| Formula | Space group | Functional | Remark | Mixing enthalpy with respect to R-3m KLi₄NBr₂ and R-3m KAg₄NBr₂ [meV/atom] |
|---|---|---|---|---|
| AgBr₂KLi₃N | No. 160 | hybrid DFT (HSE06) | doubtful: it includes the strain energy of another functional's geometry | -41.59 |